Computed values

Within DFT-PBEsol, a (010)-oriented surface of Hf2ZrMoC4 [C2/m] (slab thickness = 4.9 Å) (remark: doubtful: it includes the strain energy of another functional's geometry) is found to have a surface energy of 3.53 J/m2.
The (11-20) surface of Mn2BiAs [P-6m2] (7.6 Å film) was studied in WC (remark: doubtful: it includes the strain energy of another functional's geometry), where its surface energy equals 1.03 J/m2.
Within DFT-r2SCAN, a (001)-oriented surface of B1 yttrium mononitride (slab thickness = 12.3 Å) is found to have a surface energy of 1.14 J/m2.
Within DFT-PBEsol, a (110)-oriented surface of L10 CoPt (slab thickness = 5.6 Å) is found to have a surface energy of 2.63 J/m2.
The (11-20) surface of K2PdC2 [P-3m1] (5.2 Å film) was studied in DFT-PBE, where its surface energy equals 0.26 J/m2.
A (001)-oriented surface of TaNb2 [Fmmm] (slab thickness = 21.1 Å) was studied in PET-OMat-S (machine-learned potential), where its surface energy equals 1.92 J/m2.
A (010)-oriented surface of In2GaAsSb2 [Imm2] (slab thickness = 19.9 Å) was studied in DFT (LDA) (remark: doubtful: it includes the strain energy of another functional's geometry), where its surface energy equals 0.55 J/m2.
Within DFT (LDA), a (11-20)-oriented surface of ordered Na0.75Li0.25S [P-6m2] (slab thickness = 10.8 Å) (remark: doubtful: it includes the strain energy of another functional's geometry) is found to have a surface energy of 0.48 J/m2.
A (11-20)-oriented surface of niobium subcarbide [P-3m1] (slab thickness = 6.3 Å) was studied in PET-OMAD-S (machine-learned potential), where its surface energy equals 3.09 J/m2.
A (110)-oriented surface of Zr2PdZn [P4/mmm] (slab thickness = 9.5 Å) was studied in DFT-PBE (remark: doubtful: it includes the strain energy of another functional's geometry), where its surface energy equals 1.54 J/m2.
A (001)-oriented surface of C49 titanium disilicide [Cmcm] (slab thickness = 7.1 Å) was studied in DFT-r2SCAN (remark: doubtful: it includes the strain energy of another functional's geometry), where its surface energy equals 1.69 J/m2.
Within rigid-ion Morse (force field), a (010)-oriented surface of ordered Ge0.5Si0.5O2 [Pmn2_1] (slab thickness = 17.3 Å) is found to have a surface energy of 2.15 J/m2.